{"formula": "Sn₃Zn₅Se₇Te", "sg": "Pm", "xc": "TASK", "calculated direct gap E_g,dir [eV]": 2.522}